Simulation summary

crystal, case, theory, remark, result
a 6-layer stack of WSe2 in AbA BcB CaC AbA CaC BcB stacking, "sites lettered from the bottom, anions in capitals", LDA, not checked against measurements, vdW gap d_vdW between layers 1 and 2 from the bottom (atomic plane to atomic plane) 3.077 Å; vdW gap d_vdW between layers 2 and 3 from the bottom (atomic plane to atomic plane) 3.086 Å; vdW gap d_vdW between layers 3 and 4 from the bottom (atomic plane to atomic plane) 3.088 Å; vdW gap d_vdW between layers 4 and 5 from the bottom (atomic plane to atomic plane) 3.086 Å; vdW gap d_vdW between layers 5 and 6 from the bottom (atomic plane to atomic plane) 3.077 Å
6-layer MoS2 multilayer stacked AbA BcB CaC AbA CaC AbA from the bottom up, "stacking listed bottom to top, anions in uppercase", LDA, not checked against measurements, vdW gap d_vdW between layers 1 and 2 from the bottom (atomic plane to atomic plane) 2.888 Å; vdW gap d_vdW between layers 2 and 3 from the bottom (atomic plane to atomic plane) 2.897 Å; vdW gap d_vdW between layers 3 and 4 from the bottom (atomic plane to atomic plane) 2.899 Å; vdW gap d_vdW between layers 4 and 5 from the bottom (atomic plane to atomic plane) 2.899 Å; vdW gap d_vdW between layers 5 and 6 from the bottom (atomic plane to atomic plane) 2.890 Å
"4L GaSe (stacking sequence AbbA CaaC BccB CbbC, from the bottom)", "stacking listed bottom to top, anions in uppercase", optB86b-vdW, not checked against measurements; sensitive to the choice of valence shells, vdW gap d_vdW between layers 1 and 2 from the bottom (atomic plane to atomic plane) 3.211 Å; vdW gap d_vdW between layers 2 and 3 from the bottom (atomic plane to atomic plane) 3.207 Å; vdW gap d_vdW between layers 3 and 4 from the bottom (atomic plane to atomic plane) 3.243 Å
4-layer stack of WSi2N4 in AbBcBbA BcCaCcB CaAbAaC BcCaCcB stacking, "stacking listed bottom to top, anions in uppercase", rev-vdW-DF2, not checked against measurements, vdW gap d_vdW between layers 1 and 2 from the bottom (atomic plane to atomic plane) 2.997 Å; vdW gap d_vdW between layers 2 and 3 from the bottom (atomic plane to atomic plane) 2.997 Å; vdW gap d_vdW between layers 3 and 4 from the bottom (atomic plane to atomic plane) 2.996 Å